First-principles data

[r2SCAN] TaW2SnSe3S5 (P3m1, no. 156), neutral Se monovacancy (next to 3 Ta), calculated in a cell of 48 atoms: average DOS within approximately ±0.4 eV of the Fermi level = 0.234 states/eV per atom
[PBEsol] Sn4Si4C5Ge3 (Pm, no. 6), neutral Ge-on-Si antisite (site 2 of 4), calculated in a cell of 32 atoms: average DOS within approximately ±0.4 eV of the Fermi level = 0.156 states/eV per atom
[PBEsol] Si6CSnGe4 (Cm, no. 8): average DOS within approximately ±0.4 eV of the Fermi level = 0.133 states/eV per atom
[LDA] W3VS8 (Pmm2, no. 25): average DOS within approximately ±0.4 eV of the Fermi level = 0.234 states/eV per atom
[r2SCAN] ZrCuSiAs (P4/nmm), Ni substituting for Si, 12.5% Ni: average DOS within approximately ±0.4 eV of the Fermi level = 0.239 states/eV per atom
[r2SCAN+rVV10] BaIr2P2 (I4/mmm, no. 139), Rb substituting for Ba, 1 out of 5: average DOS within approximately ±0.4 eV of the Fermi level = 0.401 states/eV per atom
[LAK] ReW3S6Se2 (P3m1, no. 156) (remark: doubtful: the average over energy may be far from the value at the Fermi level itself, and can even change the other way): average DOS within approximately ±0.4 eV of the Fermi level = 0.137 states/eV per atom
[PBE] RuMo3Si8 (Cmmm, no. 65), neutral Mo monovacancy (site 1 of 2), calculated in a cell of 24 atoms: average DOS within approximately ±0.4 eV of the Fermi level = 0.368 states/eV per atom
[PBE] RuRh (P4/mmm, no. 123): average DOS within approximately ±0.4 eV of the Fermi level = 1.152 states/eV per atom, shear modulus (VRH average) = 180.4 GPa, VRH Young's modulus = 447.5 GPa, ν_H = 0.240, polycrystalline P-wave velocity = 6.617 km/s, speed of sound (shear waves, polycrystal) = 3.869 km/s
[rev-vdW-DF2] 2H-TaS2 (P63/mmc), neutral Ta vacancy, 24-atom cell (remark: doubtful): average DOS within approximately ±0.4 eV of the Fermi level = 0.593 states/eV per atom
[AM05] LaZnSbS (P4/nmm, no. 129), Zr substituting for La, 1 out of 8: average DOS within approximately ±0.4 eV of the Fermi level = 0.111 states/eV per atom
[r2SCAN] Si3CGe2 (I-4m2, no. 119), neutral C-on-Ge antisite, calculated in a cell of 30 atoms: average DOS within approximately ±0.4 eV of the Fermi level = 0.061 states/eV per atom
[PBE] Au2CuSn3 (P-31m, no. 162), Ga substituting for Au (site 1 of 3), dopant: Ga, 12.5%: average DOS within approximately ±0.4 eV of the Fermi level = 0.389 states/eV per atom
[r2SCAN] KNaPb7 (P3m1, no. 156): average DOS within approximately ±0.4 eV of the Fermi level = 0.476 states/eV per atom
[PBEsol] TaW3Se8 (Pmm2), Bi substituting for Se (site 2 of 4), 12.5% Bi: average DOS within approximately ±0.4 eV of the Fermi level = 0.257 states/eV per atom
[PBE+D3(BJ)] SnMo3S8 (P-6m2, no. 187), neutral Sn-on-S antisite (site 3 of 4), calculated in a cell of 36 atoms: average DOS within approximately ±0.4 eV of the Fermi level = 0.250 states/eV per atom